Simulation summary

MoAg3 in No. 47 by PBEsol → D(E) averaged from about 0.2 eV below to about 0.2 eV above E_F 0.702 states/eV per atom, polycrystalline shear modulus in the Voigt-Reuss-Hill approximation 50.75 GPa, Hill-averaged Young's modulus 137.2 GPa, direction-averaged Drude plasma frequency 4.694 eV, mean ρ_0 × λ over crystal directions 12.41 10⁻¹⁶ Ω m², Poisson's ratio ν_H in the Hill approximation 0.351
BaIrSiO6 in No. 149 by PBEsol → D(E) averaged from about 0.2 eV below to about 0.2 eV above E_F 0.617 states/eV per atom, spin polarization around the Fermi energy 28.69 %, maximum local spin moment 0.566 μB
LiMn3S4F2 in No. 164 by r2SCAN → D(E) averaged from about 0.2 eV below to about 0.2 eV above E_F 0.260 states/eV per atom, spin polarization around the Fermi energy 94.77 %, maximum local spin moment 4.169 μB
NiPtAl2 in P4/mmm, -1.6% uniaxial strain along [001] by rVV10 → D(E) averaged from about 0.2 eV below to about 0.2 eV above E_F 0.419 states/eV per atom, average Fermi velocity 6.726 10⁵ m/s, energy relative to the unstrained structure 0.757 meV atom⁻¹, uniaxial stress (tension positive) -0.798 GPa